Calculations on Sr2GaGe (space group Amm2) with PBEsol+SOC yield an average DOS within approximately ±0.2 eV of the Fermi level of 0.429 states/eV per atom and an avg. Fermi velocity v_F of 3.271 10⁵ m/s. With rVV10, we obtain for Sn1 Te4 Ti1 (space group P3m1, #156) (-1.5% equibiaxial strain in (0001)) an average DOS within approximately ±0.2 eV of the Fermi level of 0.679 states/eV per atom, a strain energy E_s of 2.509 meV/atom and an average in-plane stress (σ_xx + σ_yy)/2 (tensile > 0) of -0.982 GPa. With AM05+SOC, we obtain for Au3 Co1 (space group R-3m, #166) an average DOS within approximately ±0.2 eV of the Fermi level of 0.904 states/eV per atom, a highest spin moment of any atom of 1.851 μB and a maximum on-site orbital magnetic moment (absolute value) of 0.107 μB. With DFT-LDA, we obtain for Ir1 Pt1 W2 (space group Pmmm, #47) an average DOS within approximately ±0.2 eV of the Fermi level of 0.556 states/eV per atom and an avg. Fermi velocity v_F of 4.909 10⁵ m/s. Calculations on Ta2WTiC4 (space group Amm2) with GGA-PBEsol yield an average DOS within approximately ±0.2 eV of the Fermi level of 0.549 states/eV per atom, a G_VRH of 145.4 GPa, a Hill Young's modulus E_H of 374.2 GPa, a ν (Hill average) of 0.287, a longitudinal acoustic velocity (polycrystalline average) of 6.309 km s⁻¹ and a polycrystalline shear wave velocity of 3.449 km s⁻¹. Calculations on BaNiSn3 (space group I4mm) (on the lattice of SrNiSn3) with r²SCAN+SOC yield an average DOS within approximately ±0.2 eV of the Fermi level of 0.333 states/eV per atom. With TPSS, we obtain for Au2 Sr1 Zn2 (space group I4/mmm, #139) an average DOS within approximately ±0.2 eV of the Fermi level of 0.417 states/eV per atom. With rVV10, we obtain for Se6 Sn2 Ti1 (space group C2/m, #12) an average DOS within approximately ±0.2 eV of the Fermi level of 0.357 states/eV per atom, a G_VRH of 15.69 GPa, a Hill Young's modulus E_H of 41.19 GPa and a ν (Hill average) of 0.313. Calculations on Ca2AuZn3 (space group R-3m) with r²SCAN+SOC yield an average DOS within approximately ±0.2 eV of the Fermi level of 0.475 states/eV per atom. With HSE, we obtain for Au2 Co1 Ru1 (space group I-4m2, #119) an average DOS within approximately ±0.2 eV of the Fermi level of 0.344 states/eV per atom, a spin polarization near E_F of -46.09 %, a G_VRH of 51.02 GPa, a Hill Young's modulus E_H of 138.8 GPa, a single-crystal elastic constant C11 of 196.5 GPa and a single-crystal elastic constant C12 of 143.9 GPa. Calculations on Rh3 Zn1 (space group Pmmm, #47) with GGA-PBEsol yield an average DOS within approximately ±0.2 eV of the Fermi level of 1.091 states/eV per atom, an avg. Fermi velocity v_F of 2.908 10⁵ m/s, a free-carrier plasma energy averaged over all directions of 5.200 eV and a ρ_0λ averaged over transport directions of 7.309 10⁻¹⁶ Ω m². With GGA-PBEsol, we obtain for Ag4 Pd1 Sr1 (space group P-6m2, #187) an average DOS within approximately ±0.2 eV of the Fermi level of 0.280 states/eV per atom, a G_VRH of 37.34 GPa, a Hill Young's modulus E_H of 98.15 GPa, a single-crystal elastic constant C11 of 130.3 GPa, a single-crystal elastic constant C12 of 59.66 GPa and a single-crystal elastic constant C13 of 62.42 GPa. Calculations on Ba1 Ge1 Zn1 (space group P63/mmc, #194) with HSEsol yield an average DOS within approximately ±0.2 eV of the Fermi level of 0.134 states/eV per atom. Calculations on B2 Cu1 Mo2 (space group Immm, #71) with DFT-LDA yield an average DOS within approximately ±0.2 eV of the Fermi level of 0.385 states/eV per atom. With optB88-vdW, we obtain for Cu2 Si1 (space group R-3m, #166) an average DOS within approximately ±0.2 eV of the Fermi level of 0.266 states/eV per atom. With AM05+SOC, we obtain for Al1 Mo3 Nb2 (space group R-3m, #166) an average DOS within approximately ±0.2 eV of the Fermi level of 0.495 states/eV per atom. Calculations on C1 O1 Zr2 (space group R-3m, #166) (uniaxial strain ∥ [0001]: -0.5%) with HISS+SOC yield an average DOS within approximately ±0.2 eV of the Fermi level of 0.212 states/eV per atom, an avg. Fermi velocity v_F of 7.901 10⁵ m/s, a strain energy E_s of 0.309 meV/atom and a uniaxial stress σ (positive in tension) of -1.572 GPa. Calculations on Pt2 Rh1 Zn1 (space group Cmmm, #65) (biaxially strained by -4.5% in the (001) plane, cell otherwise fixed) with r²SCAN yield an average DOS within approximately ±0.2 eV of the Fermi level of 0.679 states/eV per atom, an avg. Fermi velocity v_F of 5.555 10⁵ m/s, a strain energy E_s of 117.1 meV/atom and an average in-plane stress (σ_xx + σ_yy)/2 (tensile > 0) of -32.56 GPa. With r²SCAN+SOC, we obtain for Hf2 Ni1 (space group I4/mcm, #140) an average DOS within approximately ±0.2 eV of the Fermi level of 0.857 states/eV per atom. With DFT-LDA, we obtain for As1 Nb4 P3 (space group Pmm2, #25) (-1.5% equibiaxial strain in (001)) an average DOS within approximately ±0.2 eV of the Fermi level of 0.179 states/eV per atom. Calculations on Mo3Ni (space group Cmmm) with r²SCAN+rVV10 yield an average DOS within approximately ±0.2 eV of the Fermi level of 0.775 states/eV per atom, an avg. Fermi velocity v_F of 4.719 10⁵ m/s, a free-carrier plasma energy averaged over all directions of 6.755 eV and a ρ_0λ averaged over transport directions of 6.743 10⁻¹⁶ Ω m². With rev-vdW-DF2, we obtain for Nb2AlC (space group R3m) an average DOS within approximately ±0.2 eV of the Fermi level of 0.390 states/eV per atom and an avg. Fermi velocity v_F of 4.870 10⁵ m/s. With WC, we obtain for TiWInC (space group P63mc) an average DOS within approximately ±0.2 eV of the Fermi level of 0.404 states/eV per atom. Calculations on Hf2Ge (space group I4/mcm) with GGA-PBEsol yield an average DOS within approximately ±0.2 eV of the Fermi level of 0.389 states/eV per atom, a free-carrier plasma energy averaged over all directions of 3.784 eV, an unscreened plasma energy in the basal plane of 2.870 eV, a c-axis Drude plasma frequency of 5.146 eV, a ρ_0λ averaged over transport directions of 17.93 10⁻¹⁶ Ω m² and a bulk resistivity × MFP, basal plane of 28.60 10⁻¹⁶ Ω m².